Calculations on the etch step (*O)3Si(OCH3) + H2O(g) → (*O)3Si(OH) + CH3OH(g) (H2O replacing OCH3) on α-cristobalite SiO2(101) with 4.9 OCH3 per 100 Å² (1.63 nm² cell) with HSE06-D3(BJ)//r2SCAN+rVV10 with a ωB97M-V cluster correction (remark: r2SCAN+rVV10 missed its lab check on barriers) yield a barrier height ΔE‡ above the adsorbed pre-reaction complex of 1.58 eV, a transition-state energy relative to the separated reactants of 1.16 eV and a reverse activation energy relative to the adsorbed products of 1.35 eV.